β-Ga2O3 in C2/m, As on Ga's site, charge +1, spin 1/2, on the Ga site with 4 O at a mean 1.84 Å, about Cs symmetry, nucleus: Ga with 6 O at 1.91 to 2.10 Å, 3.52 Å from the atom with the most spin, mean of 2 alike by PBEsol on HSE06 geometries (remark: this charge is never the stable one) → ⁶⁹Ga quadrupole coupling constant 12.0 MHz, integrated spin magnetization in the atom's Voronoi volume 0.005 electrons